DFT results

When Rb6GeF12 (R-3) is calculated with r2SCAN, the minimum Ge–F interatomic distance is 1.81 Å, the smallest fluorine–fluorine separation d_min is 2.35 Å and the minimum Rb–F interatomic distance is 2.71 Å.
We ran r²SCAN+U on BiCuNiO4 (Imma) and found that its volume per atom is 12.2 Å³ per atom.
When Ti2NbBi (P4/mmm) is calculated with r2SCAN, the volume-specific absorption cross-section σ_abs/V of a small sphere in H₂O (400–700 nm) is 11 μm²/μm³ and the volume-specific absorption cross-section σ_abs/V of a small sphere in H₂O (700–1350 nm) is 4.1 μm²/μm³.
When MoO2F (Cm) is calculated with r²SCAN+U, the Mo 4d PDOS per atom integrated over occupied states is 3.5, the Mo 4d-band center vs. E_F (occupied states) is -5.42 eV, the O 2p PDOS per atom integrated over occupied states is 4.7, the O 2p-band center vs. E_F (occupied states) is -4.75 eV, the F 2p PDOS per atom integrated over occupied states is 5.6 and the F 2p-band center vs. E_F (occupied states) is -5.70 eV.
We ran r2SCAN on CaYPt4Si4 (P4mm) and found that its stiffness coefficient c11 is 220 GPa, its stiffness coefficient c12 is 87.3 GPa, its stiffness coefficient c13 is 134 GPa, its stiffness coefficient c33 is 229 GPa, its stiffness coefficient c44 is 62.9 GPa and its stiffness coefficient c66 is 6.9 GPa.
When C10H7ClN4O7 (P-1) is calculated with r²SCAN with spin–orbit coupling, the energy separation of the spin-split valence bands is 0.00 meV, the VB spin-splitting coefficient α is 0.00 eV Å, the spin splitting of the conduction band is 0.00 meV and the k-linear conduction-band spin-splitting coefficient is 0.00 eV Å.
When SrPdZn11 (C2/m) is calculated with r2SCAN, the Pd 4d PDOS per atom integrated over occupied states is 9.6, the Pd 4d-band center vs. E_F (occupied states) is -3.52 eV, the Zn 3d PDOS per atom integrated over occupied states is 10 and the Zn 3d-band center vs. E_F (occupied states) is -7.62 eV.
We ran r2SCAN on La5Si3C (P63/mcm) and found that its La 5d PDOS per atom integrated over occupied states is 2.0, its La 4f PDOS per atom integrated over occupied states is 0.2, its La 4f-band center vs. E_F (occupied states) is -0.94 eV, its Si 3p PDOS per atom integrated over occupied states is 3.0, its Si 3p-band center vs. E_F (occupied states) is -1.23 eV and its C 2p PDOS per atom integrated over occupied states is 3.2.
When AgTaO2F2 (P21/m) is calculated with r2SCAN, the incompressibility is 69 GPa.
We ran r2SCAN on MgCoCu (Imma) and found that its d(log moment)/d(log volume) is 1.04 and its bulk modulus (K) is 103 GPa.
We ran r2SCAN on Mg2Pd9Pt (P4/mmm) and found that its volume per atom is 15.1 Å³ per atom.
We ran HSE06 on CaWON2 (Pmc2_1) and found that its calculated E_g^dir is 2.64 eV, its calculated band gap in the presence of spin-orbit coupling is 2.39 eV and its calculated minimum vertical band gap in the presence of SOC is 2.61 eV.